We ran MS2 on Sn in P6$_3$/mmc and found that its electronic DOS in a window of about ±0.4 eV centered on the Fermi energy is 0.079 states/eV per atom. We ran PBE on MoHfV$_2$O$_8$ in Cmmm and found that its electronic DOS in a window of about ±0.4 eV centered on the Fermi energy is 0.476 states/eV per atom, its spin polarisation in the vicinity of the Fermi level is 86.90 % and its maximum spin magnetic moment on a single atom is 1.379 Bohr magnetons. We ran r2SCAN on a substitutional Nb impurity at the Mo site in cubic Laves phase Mo$_2$Zr (6.25% Nb substitution) and found that its electronic DOS in a window of about ±0.4 eV centered on the Fermi energy is 0.608 states/eV per atom. We ran PBEsol on neutral antisite vanadium on the Hf sublattice in VTiHf$_2$O$_8$ in P2/m (24 atoms/cell) and found that its electronic DOS in a window of about ±0.4 eV centered on the Fermi energy is 0.295 states/eV per atom, its spin polarisation in the vicinity of the Fermi level is 96.63 %, its total magnetization of the cell is 3 Bohr magnetons and its maximum spin magnetic moment on a single atom is 0.825 Bohr magnetons. When a neutral Ge vacancy (next to 3 Ge and 1 Sn) in SnGe$_3$ in Fmm2 (32 atoms/cell) is calculated with PBEsol (remark: doubtful: a label or description may not fit the structure that was computed), the electronic DOS in a window of about ±0.4 eV centered on the Fermi energy is 0.224 states/eV per atom. We ran PBEsol on B2 CuPd in Pm-3m (remark: doubtful) and found that its electronic DOS in a window of about ±0.4 eV centered on the Fermi energy is 0.649 states/eV per atom. We ran PBEsol on CrVTe$_3$ in R$\bar{3}$ and found that its electronic DOS in a window of about ±0.4 eV centered on the Fermi energy is 0.748 states/eV per atom, its spin polarisation in the vicinity of the Fermi level is 75.79 % and its maximum spin magnetic moment on a single atom is 3.139 Bohr magnetons. When In$_3$P$_2$As in P$\bar{3}$m1 is calculated with WC, the electronic DOS in a window of about ±0.4 eV centered on the Fermi energy is 0.467 states/eV per atom. When a neutral W vacancy (next to 8 W) in W$_3$Nb$_2$ in I4/mmm (25 atoms/cell) is calculated with PBEsol, the electronic DOS in a window of about ±0.4 eV centered on the Fermi energy is 0.742 states/eV per atom. When neutral antisite Be on the Si sublattice in NbYBe$_2$Si$_2$ in P$\bar{3}$m1 (24-atom supercell, +2% in-plane biaxial strain, (0001)-oriented in the ordered crystal's frame) is calculated with PBE, the electronic DOS in a window of about ±0.4 eV centered on the Fermi energy is 0.319 states/eV per atom. When a substitutional Zr impurity at the Ta site in PbTa$_3$ in Pm$\bar{3}$n (1 out of 24) is calculated with r2SCAN (remark: doubtful), the electronic DOS in a window of about ±0.4 eV centered on the Fermi energy is 0.859 states/eV per atom. When MgLi$_{11}$ in P$\bar{6}$m2 is calculated with PBEsol, the electronic DOS in a window of about ±0.4 eV centered on the Fermi energy is 0.451 states/eV per atom. When a substitutional As impurity at the Si site (site 1 of 2) in SrBaSi$_4$ in P2/m (1 out of 16) is calculated with MS2, the electronic DOS in a window of about ±0.4 eV centered on the Fermi energy is 0.255 states/eV per atom. We ran LDA on Pt$_5$Y in P6/mmm and found that its electronic DOS in a window of about ±0.4 eV centered on the Fermi energy is 0.664 states/eV per atom. We ran PBE on Ta2TiC3 in Immm and found that its electronic DOS in a window of about ±0.4 eV centered on the Fermi energy is 0.300 states/eV per atom. We ran LDA on a sheet of HfTiTe2Se2 and found that its electronic DOS in a window of about ±0.4 eV centered on the Fermi energy is 0.338 states/eV per atom. We ran r2SCAN on WNbSSe$_3$ in Pmm2 and found that its electronic DOS in a window of about ±0.4 eV centered on the Fermi energy is 0.383 states/eV per atom. We ran LDA on ZnMn$_3$N in Pm$\bar{3}$m and found that its electronic DOS in a window of about ±0.4 eV centered on the Fermi energy is 0.977 states/eV per atom, its spin polarisation in the vicinity of the Fermi level is -2.45 % and its maximum spin magnetic moment on a single atom is 0.995 Bohr magnetons. Experiment gives ZnMn3N (phase not stated) an ordered moment of 0.61 μB (for Mn, 4.2 K, first of two Mn sublattices, neutron diffraction). When TiN in I4/mmm is calculated with r2SCAN, the electronic DOS in a window of about ±0.4 eV centered on the Fermi energy is 0.396 states/eV per atom. When a neutral Cu vacancy (8-fold site) in Cu$_5$Ca in P6/mmm (36 atoms/cell) is calculated with r2SCAN, the electronic DOS in a window of about ±0.4 eV centered on the Fermi energy is 0.375 states/eV per atom. When TaMoS2Te2 in P-6m2 is calculated with LDA, the electronic DOS in a window of about ±0.4 eV centered on the Fermi energy is 0.525 states/eV per atom. When Ni$_2$Pd$_2$GeSi$_3$ in Pm is calculated with PBE, the electronic DOS in a window of about ±0.4 eV centered on the Fermi energy is 0.316 states/eV per atom. When TaMo$_2$TiS$_8$ in Pmm2 is calculated with LDA, the electronic DOS in a window of about ±0.4 eV centered on the Fermi energy is 0.507 states/eV per atom. When Si$_4$C$_3$Ge in Amm2 is calculated with r2SCAN, the electronic DOS in a window of about ±0.4 eV centered on the Fermi energy is 0.094 states/eV per atom. When a neutral Ru vacancy in RuMoN$_2$ in P6$_3$/mmc (32 atoms/cell) is calculated with rSCAN, the electronic DOS in a window of about ±0.4 eV centered on the Fermi energy is 0.624 states/eV per atom. When an iodine-for-tellurium substitution (I_Te) (site 1 of 2) in trigonal ordered SnS0.5Se0.5Te in P3m1 (site fraction 1/8) is calculated with r2SCAN+rVV10, the electronic DOS in a window of about ±0.4 eV centered on the Fermi energy is 0.287 states/eV per atom. When NbZrCN in P4/mmm (at a (001) biaxial strain of +3.6%, indices referred to the ordered structure's axes) is calculated with WC, the electronic DOS in a window of about ±0.4 eV centered on the Fermi energy is 0.375 states/eV per atom. When orthorhombic W$_2$C is calculated with AM05, the electronic DOS in a window of about ±0.4 eV centered on the Fermi energy is 0.466 states/eV per atom. When Ni$_2$Fe$_2$B$_3$ in C2/c is calculated with TPSS (remark: doubtful: the average over energy may be far from the value at the Fermi level itself, and can even change the other way), the electronic DOS in a window of about ±0.4 eV centered on the Fermi energy is 0.669 states/eV per atom. When delta-MoN in P63mc is calculated with PBEsol, the electronic DOS in a window of about ±0.4 eV centered on the Fermi energy is 0.405 states/eV per atom. We ran r2SCAN on a substitutional Nb impurity at the Cr site (site 3 of 3) in Al$_2$Cr$_3$TiC$_2$ in P3m1 (16.7% Nb substitution) and found that its electronic DOS in a window of about ±0.4 eV centered on the Fermi energy is 0.634 states/eV per atom. When Br substituting for Te (next to 3 Ta) in TaMoSe2Te2 in P3m1 (1 in 8) is calculated with r2SCAN+D3(BJ), the electronic DOS in a window of about ±0.4 eV centered on the Fermi energy is 0.242 states/eV per atom.